DFT results

Ba3(O2)4 (No. 65) was studied in r2SCAN+rVV10, where its net magnetization equals 0.0 μB/atom.
Within r2SCAN, YZn12 (No. 139) is found to have a modulus of rigidity of 61 GPa and an elastic modulus of 150 GPa.
FeCoAs4 (P2/m) was studied in r2SCAN (remark: the magnetic order is undecided), where its net magnetization equals 0.0 μB/atom.
Within HSEsol, SnGe3Te4 (R3m) is found to have a net magnetization of 0.0 μB/atom.